Computed values

compound	system	method	remark	result
bare a-InGaZnO4 surface	recoil ejection of O from the surface, kick along the outward normal to O, 1 O-Zn and 2 O-Ga bonds to the surface, 0.90 Å below the highest atom, 1.16 nm² cell at 0 K	r2SCAN molecular dynamics	not checked against measurements; a learned potential made the glass	threshold recoil energy 7.80 eV; ratio of the threshold recoil energy to the frozen-atom removal energy 1.06
monoclinic HfO2(001), aminated, with areal densities of 3.8 nm⁻² bridging NH2 and 3.8 nm⁻² bridging OH	recoil ejection of H from the surface, outermost H atom with 1 H-N bond to the surface, recoil along the outward surface normal, 1.06 nm² cell, 0 K	r2SCAN molecular dynamics	not checked against measurements	threshold recoil energy 5.41 eV; ratio of the threshold recoil energy to the frozen-atom removal energy 1.06
bare buckled-dimer Ge(100)-p(2×2) + Br (6.3 nm⁻²)	recoil ejection of Br from the surface, outermost Br atom with 1 Br-Ge bond to the surface, recoil along the outward surface normal, 1.28 nm² cell, 0 K	r2SCAN molecular dynamics	this method missed its lab check on differences between elements' cohesive energies	threshold recoil energy 3.75 eV; ratio of the threshold recoil energy to the frozen-atom removal energy 1.19
α-quartz SiO2(0001) with 9.7 geminal silanols per nm² after addition of 4.2 HCl per nm²	recoil ejection of Cl from the surface, kick along the outward normal to the Cl atom, which has no covalent bonds to the surface and lies 1.03 Å below the highest atom, 1.44 nm² cell at 0 K	r2SCAN molecular dynamics	not checked against measurements; it's an ion on the surface but leaves neutral, so this includes moving an electron; may be off, as the trajectory didn't conserve energy well	threshold recoil energy (at which the Cl leaves as HCl) 2.04 eV
Mo(110), with half a layer of O in threefold hollows (2×1), then modified (added F: 7.2 per nm²)	recoil ejection of MoO from the surface, kick along the outward normal to the group MoO as a whole with ligands that it shared with its neighbours, which has 10 Mo-Mo, 1 Mo-F, 1 Mo-O and 2 O-Mo bonds to the surface and whose Mo lies 1.42 Å below the highest atom, 1.12 nm² cell at 0 K	r2SCAN molecular dynamics	this method missed its lab check on differences between elements' cohesive energies; it probably has to squeeze past another atom; the threshold for a recoil of one of its atoms alone could be quite different	threshold recoil energy (at which the Mo leaves as MoF) 14.9 eV
clean Cu(111) + 13.7 O/nm²	recoil ejection of Cu from the surface, kick along the outward normal to Cu, 4 Cu-Cu and 2 Cu-O bonds to the surface, 0.93 Å below the highest atom, 0.66 nm² cell at 0 K	r2SCAN molecular dynamics	this method missed its lab check on differences between elements' cohesive energies; it probably has to squeeze past another atom	threshold recoil energy 7.77 eV; ratio of the threshold recoil energy to the frozen-atom removal energy 1.59
clean Al(100) + 3.1 F/nm²	recoil ejection of AlF from the surface, kick along the outward normal to the group AlF as a whole with ligands that it shared with its neighbours, which has 7 Al-Al and 1 F-Al bonds to the surface and whose Al lies 3.82 Å below the highest atom, 1.27 nm² cell at 0 K	r2SCAN molecular dynamics	this method missed its lab check on differences between elements' cohesive energies; a weaker kick already tears the group apart; it passes close to another atom; the threshold for a recoil of one of its atoms alone could be quite different	threshold recoil energy (at which the Al leaves as Al2F4) 5.81 eV
2×1-reconstructed Si0.5Ge0.5(100) with one H on each dimer atom, modified by adding O at 0.8 per nm²	recoil ejection of SiO from the surface, kick along the outward normal to the entire SiO group with the ligands it shares with neighbours, 3 Si–Ge and 1 O–Si surface bonds, Si 2.83 Å beneath the top atom, cell area 1.22 nm², 0 K	r2SCAN molecular dynamics	not checked against measurements; it probably has to squeeze past another atom; the threshold for a recoil of one of its atoms alone could be quite different	threshold recoil energy 10.2 eV; ratio of the threshold recoil energy to the frozen-atom removal energy 1.38
wz-ZnO(10-10) surface, modified from bare by replacing O with 2 F (4.5 nm⁻²)	recoil ejection of ZnF from the surface, ZnF with its bridging ligands kicked collectively along the outward normal, 1 Zn–O + 4 Zn–F + 1 F–Zn bonds to the surface, Zn depth 0.88 Å below the top atom, cell area 1.34 nm², 0 K	r2SCAN molecular dynamics	not checked against measurements; may be off, as the trajectory didn't conserve energy well; it passes close to another atom; the threshold for a recoil of one of its atoms alone could be quite different	threshold recoil energy (at which the Zn leaves as ZnF2) 6.88 eV
diamond(111), with one H on each top C atom	recoil ejection of C from the surface, surface-normal outward recoil, C with 4 C-C bonds to the surface, 1.59 Å below the topmost atom, lateral cell 0.88 nm², 0 K	r2SCAN molecular dynamics	this method missed its lab check on differences between elements' cohesive energies	threshold recoil energy 25.0 eV; ratio of the threshold recoil energy to the frozen-atom removal energy 1.65
initially bare W(110), then modified (added H: 14.2 per nm²)	recoil ejection of H from the surface, kick along the outward normal to the H atom, which has 3 H-W bonds to the surface and is outermost, 0.85 nm² cell at 0 K	r2SCAN molecular dynamics	this method missed its lab check on differences between elements' cohesive energies	threshold recoil energy 3.21 eV; ratio of the threshold recoil energy to the frozen-atom removal energy 1.02
bare bixbyite In2O3(111)	recoil ejection of O from the surface, O recoil perpendicular to and away from the surface, site 1.36 Å below the outermost atom, 4 O–In surface bonds, cell area 1.78 nm², 0 K	r2SCAN molecular dynamics	not checked against measurements	threshold recoil energy 7.38 eV; ratio of the threshold recoil energy to the frozen-atom removal energy 1.14
MoS2 monolayer with 2.9 added F atoms/nm²	recoil ejection of S2MoF3 from the surface, T = 0 K, supercell area 1.40 nm², outward normal recoil of the whole S2MoF3 species, with its S atom 3.93 Å deeper than the topmost atom and 2 S–Mo bonds to the surface	r2SCAN molecular dynamics	not checked against measurements; the threshold for a recoil of one of its atoms alone could be quite different	threshold recoil energy 3.98 eV; ratio of the threshold recoil energy to the frozen-atom removal energy 1.31